Simulation summary

| Compound | Symmetry | Case | Theory | Remark | Result | experiment |
|---|---|---|---|---|---|---|
| MoSi6W2 | C222 | Mo_W^{0}, 36-atom cell, from the pure elements | PET-OMAD-S (machine-learned potential) | - | formation enthalpy -0.57 eV | - |
| bcc iron | Im-3m | (001) facet, 15.6 Å film | PBE+rVV10L | doubtful: it includes the strain energy of another functional's geometry | E_surf 2.96 J/m2 | Fe (Im-3m): mean surface energy 1.95 J/m² |
| Cd2Mg2STe3 | Pmm2 | In_Cd (next to 4 Te), 1 in 8 | HSE06+D3(BJ) | - | calculated largest eigenvalue gap in the neighborhood of the Fermi level 1.510 eV; maximum atom-resolved spin moment 0.093 μ_B | - |
| α-yttrium dicarbide | - | (100) facet, 5.4 Å film | DFT-PBEsol | - | E_surf 1.41 J/m2 | - |
| InNa3 | I4/mmm | N_i^{0}, 32-atom cell, Na-rich | PET-OMat-S (machine-learned potential) | - | formation enthalpy 0.43 eV | - |
| Cd2ZnTe3 | P3m1 | (11-20) surface, 9.2 Å film | DFT-PBE | - | ionisation energy 5.30 eV | - |
| CoSiTi | P-62m | - | DFT-PBE | - | electronic density of states near the Fermi level (within about 0.4 eV) 0.741 states/eV per atom | - |
| fluorite-type strontium fluoride | - | (311) facet, 5.3 Å film | HSE06@PBE | - | calculated min. direct gap 6.755 eV | - |